First-principles data

Q: What does transition-state theory on r2SCAN+rVV10 give for bis(cyclopentadienyl)dimethylhafnium adsorbed on a full inhibitor layer of butanethiol (bound by BuSH + OH* → C4H9S* + H2O; 3.3 per nm²) on a-HfO₂ with a surface OH coverage of 6.7 per nm² (cell footprint 1.19 nm²) (remark: not checked against measurements; one patch of a glass that a learned potential made; with estimated vibrations)?
A: The molecular desorption activation energy from the local Arrhenius slope at 250 °C is 0.60 eV, the base-10 logarithm of the Arrhenius A factor for non-dissociative desorption in s⁻¹ at 250 °C is 17.8, the log10 of the rate constant for non-dissociative desorption in s⁻¹ at 150 °C is 10.6, the log10 of the rate constant for non-dissociative desorption in s⁻¹ at 250 °C is 12.0 and the log10 of the rate constant for non-dissociative desorption in s⁻¹ at 350 °C is 12.9.

Task: estimate the HSE06 on r2SCAN geometries result for P on N's site at the inversion domain boundary of the type IDB* on (10-10) in hexagonal GaN (P6₃mc) (q = 0) (remark: not checked against measurements).
Answer: segregation energy at the site closest to the fault plane (negative = bound) 0.205 eV and segregation energy at the lowest-energy site near the fault (negative = bound) -0.018 eV

Task: estimate the ωB97M-V//ωB97X-D3(BJ) result for the gas-phase dissociation MoCp(NH2)2⁺ → Mo(NH2)2⁺ + Cp (remark: not checked against measurements; a ground state's spin is unsure).
Answer: E_diss at 0 K 4.30 eV

Task: estimate the r2SCAN+rVV10 with HSE06 band edges result for cerium incorporated on the boron sublattice (Ce_B) in h-BN (remark: such peaks were too low in GaN; not checked against measurements).
Answer: PL peak position for radiative electron capture by the +1 charge state 2.43 eV

Task: estimate the r2SCAN ΔSCF result for a Ga atom (neighbours O at 1.82, 1.87, 1.88 and 1.88 Å; nearest metal Ga at 2.87 Å; 3.72 Å from the defect) at interstitial H (charge +1; as a hydroxyl; nearest metals In at 2.5 Å, In at 2.7 Å, Ga at 3.0 Å, In at 3.2 Å and In at 3.3 Å) in amorphous phase of In-Ga-Zn-O with 1:4:1 cation stoichiometry (remark: not checked against measurements; a learned potential made the glass; without the cell's charged background, about 0.2 eV higher per unit of positive charge).
Answer: core-electron binding energy shift ΔCEBE of Ga 2p from the Ga mean in the defect-free film 0.34 eV

Task: estimate the HSE06 on r2SCAN geometries result for an O atom (bonded to 1 In, 1 Ga and 1 Zn; to 1 In and 2 Ga without the defect; 3.18 Å from the defect) at an O vacancy holding one H (charge +1; as H on metal; the missing O was bonded to 2 In, 1 Ga and 1 Zn; nearest metals In at 1.8 Å, Zn at 2.2 Å, Ga at 2.2 Å, In at 2.5 Å and Zn at 3.4 Å) in amorphous phase of In-Ga-Zn-O with 1:3:6 cation stoichiometry (remark: such values missed their lab check; a learned potential made the glass; includes a lasting rearrangement of the glass).
Answer: ¹⁷O quadrupolar coupling constant C_Q 3.84 MHz

Task: estimate the HSE06 on r2SCAN geometries result for Cl-doped SnO₂ (P42/mnm, 3.12% of O sites substituted, 1.7×10²¹ cm⁻³) (host at its undoped r2SCAN lattice constants, regularly spaced neutral dopants with local mm2 symmetry, without spin-orbit effects) (remark: this method missed its lab check; another form is close in energy, and other methods may prefer it).
Answer: c-axis electron conductivity mass of the pristine host under equivalent rigid-band n-type doping 0.376 m_0 and conductivity effective mass perpendicular to c (pristine host, rigid-band model, same electron density) 0.463 m_0

Q: What does harmonic transition-state theory on r2SCAN+rVV10//rev-vdW-DF2 give for the reaction Ru(EtCp)(dmpd)* → Ru(cyclo[C(CHCH3)CHCHCHCH])(dmpd)* + H* on Ru(0001) precovered with 1.3 (EtCp) per nm² (1.59 nm² cell, dmpd: 2,4-dimethylpentadienyl) (remark: the same calculation in rev-vdW-DF2 missed its lab check on clean surfaces' barriers; may be too fast, as any rise to the separated fragments isn't counted)?
A: The log10 of the forward rate coefficient in s⁻¹ at 200 °C is 9.6, the log10 of the forward rate coefficient in s⁻¹ at 300 °C is 10.2 and the log10 of the forward rate coefficient in s⁻¹ at 400 °C is 10.7.

Q: What does RPBE//rev-vdW-DF2 give for the reaction SiN(C(CH3)(NCH(CH3)2))(CH(CH3)2)* → iPr-amd* + Si* on Ni-terminated δ-Ni2Si(100) (axes b < a < c) (iPr-amd: N,N'-diisopropylacetamidinate) (remark: not checked against measurements; the surface itself rearranges)?
A: The energy of reaction with all species adsorbed separately is 0.54 eV.

Task: estimate the r2SCAN+rVV10 result for the reaction [C5H14NSi]* + Hf(NMe2)4 → NMe2* + [C5H14NSi]Hf(NMe2)3* (Hf(NMe2)4 = tetrakis(dimethylamido)hafnium) at a full inhibitor layer of (dimethylamino)trimethylsilane (bound by SiMe3(NMe2) → SiC5H14N* + ½ H2; 2.0 per nm²), less one molecule per cell, on bare Co(0001) (1.47 nm² cell) (remark: not checked against measurements; a structure isn't fully relaxed; from a constrained structure, not a true saddle).
Answer: apparent barrier (transition state vs. separated reactants) 0.94 eV and transition-state energy relative to the adsorbed state 2.10 eV

Q: What does LAK on r2SCAN geometries give for an In atom (bonded to 5 O; 2.76 Å from the defect) at interstitial H (charge +1; as a hydroxyl; nearest metals In at 2.8 Å, Zn at 2.9 Å, In at 3.0 Å, Zn at 3.0 Å and In at 3.1 Å) in a-InGaZnO₄ at a low density of 5.24 g/cm³ (remark: such values missed their lab check, which had only other elements; a learned potential made the glass; includes a lasting rearrangement of the glass)?
A: The indium-115 quadrupolar coupling C_Q is 179 MHz.

Q: What does PBE0-D3(BJ)//ωB97X-D3(BJ) give for the gas-phase dissociative electron attachment e⁻ + SbEtCl2 → SbCl2⁻ + C2H5 (remark: not checked against measurements; a ground state's spin is unsure)?
A: The thermodynamic threshold energy at 0 K is 0.54 eV.

Task: estimate the r2SCAN+rVV10 result for the etch step *ReF5 + *F → ReF6(g) (the Re is an adatom, and takes F from the terrace) on (0001) surface of rhenium carrying 3.8 F per nm² on the terrace (simulation cell with a 1.05 nm² cross-section parallel to the surface).
Answer: r(Re-F) at the TS, bond formed 2.36 angstrom, Re–F distance at the saddle point, shorter of two bonds broken by the reaction 2.10 angstrom, Re–F distance at the saddle point, longer of two bonds broken by the reaction 3.46 angstrom and lower bound on the imaginary frequency of the transition state 130 cm-1

Q: What does r2SCAN meta-GGA give for F on C's site next to a vacancy of Si in 4H-SiC (P63mc) (on the hexagonal site of Si and the quasi-cubic site of C, net spin 1 μB at charge +2 and 2 μB at charge +1) (remark: may be a broken-symmetry spin state; such energies were too low in their lab check)?
A: The vertical PL energy, conduction band electron captured by the defect at q = +2 is 2.02 eV, the vertical electron photoionization energy of the defect in charge state +1 is 2.52 eV, the E_em^vert (h⁺ capture, initial q = +1) is 0.09 eV and the vertical optical transition energy for hole ionization at q = +2 is 0.59 eV.

Q: What does rev-vdW-DF2 give for MoCl₃ adsorbed on the (110) facet of Mo₅Si₃ with Si as the terminating layer?
A: The nearest surface Si distance from adsorbate Mo is 2.43 angstrom, the shortest bond between an Mo atom of the adsorbate and an Mo atom of the surface is 2.94 angstrom, the nearest surface Mo distance from adsorbate Cl is 2.47 angstrom and the maximum Mo-Cl bond length within the adsorbate is 2.85 angstrom.

Task: estimate the RPBE result for Sc at the fcc Cu Σ5 (210)[001] symmetric tilt GB (one segregated atom for every 0.86 nm² of boundary) (remark: the same calculation in r2SCAN missed its lab check).
Answer: E_seg at the most favorable segregation site, relative to a substitutional site in bulk Cu (negative if bound) -0.74 eV

Q: What does r2SCAN+rVV10 give for a 2-atom cobalt nucleus on the graphene surface (lowest-energy flat-lying configuration)?
A: The shortest Co-Co distance in the cluster is 2.31 angstrom, the closest contact with a surface C atom is 2.08 angstrom, the net Bader charge of the cluster is 0.66 e, the net spin magnetization of the cluster by Hirshfeld partitioning is 4.4 μB and the adhesion energy relative to the free cluster frozen in its supported geometry (positive = bound) is 0.98 eV.

Task: estimate the HSE06 ΔSCF result for a C atom (bonded to 4 Si at 1.87 to 1.93 Å; 1.9 Å from the defect's centre; 1.3 Å into the 4H-SiC from the interface at the Si face (0001) of 4H-SiC) at a Si dangling bond (backed by three C) (charge 0; spin moment 1 μB; 0.7 Å into the 4H-SiC from the interface at the Si face (0001) of 4H-SiC) in a stack of nitrided SiO2 on the polar faces of 4H-SiC (remark: atoms' shifts narrowly missed their lab check; one small model of the interface; the mean of any spin-split line).
Answer: C 1s XPS chemical shift from the mean binding energy in the defect-free 4H-SiC interior 0.29 eV

Q: What does r2SCAN+rVV10 give for one N2 molecule in amorphous Si3N4 (at one cell's lowest site, centred 2.16 Å from the nearest atom of the undisturbed glass, closest contact N to N 2.33 Å, at rest) (remark: a learned potential made the glass; for the intact gas, which may also react with the glass)?
A: The overall charge on the molecule by Bader partitioning is -0.20 e, the bond distance within the molecule is 1.118 angstrom, the max. glass-atom displacement is 0.31 angstrom and the ΔE_strain of the amorphous host is 0.50 eV.

Task: estimate the harmonic transition-state theory on optB88-vdW//rev-vdW-DF2 result for the reaction MoO₂Cl₂* + H* → MoO₂Cl* + HCl* on Si-terminated tetragonal MoSi₂(112) (remark: the same calculation in rev-vdW-DF2 missed its lab check on barriers; a lower path, on which other bonds change too, may exist; only an estimate, as no saddle converged).
Answer: log10 k_fwd (s⁻¹ per site, unit coverages) at 200 °C -10.5, log10 k_fwd (s⁻¹ per site, unit coverages) at 300 °C -6.3 and log10 k_fwd (s⁻¹ per site, unit coverages) at 400 °C -3.3

Q: What does LDA on PBEsol geometries give for randomly placed W atoms on Al sites in hexagonal WAl₅ (P6₃22) (8% of Al sites, equivalent to 6.2 per 100 total lattice sites)?
A: The N(E_F) is 0.30 states/(eV atom).

Task: estimate the ωB97M-V//ωB97X-D3(BJ) result for the gas-phase ion-pair formation e⁻ + BCl2(SMe) → BCl2⁺ + SMe⁻ + e⁻ (remark: not checked against measurements).
Answer: thermodynamic threshold energy at 0 K 9.90 eV

Task: estimate the r2SCAN+rVV10 result for Hf (single atom) / free-standing 1L h-BN with divacancy (relaxed adsorption geometry).
Answer: Bader partial charge of hafnium 1.61 e, Hirshfeld atomic spin moment, Hf 1.18 μB, total spin moment of the cell 2 μB, minimum Hf–N separation 2.01 angstrom and minimum Hf–B separation 2.42 angstrom

Task: estimate the PBE0-D3(BJ)//ωB97X-D3(BJ) result for the capture of a free electron by vapor-phase Co(SiCl₃)(CO) with dissociation to Co(CO)⁻ + SiCl₃ (remark: not checked against measurements).
Answer: thermodynamic threshold energy at 0 K 2.20 eV